We ran DFT (r2SCAN) on an In atom (bonded to 5 O; 2.57 Å from the defect) at interstitial H (charge +1; as a hydroxyl; nearest metals In at 2.6 Å, Ga at 2.7 Å, Zn at 2.7 Å, Zn at 2.8 Å and Ga at 3.0 Å) in InGaZnO4 with an amorphous structure (remark: such values missed their lab check, which had only other elements; a learned potential made the glass) and found that its ¹¹⁵In NQCC (C_Q) is -235 MHz and its electric field gradient asymmetry parameter is 0.66.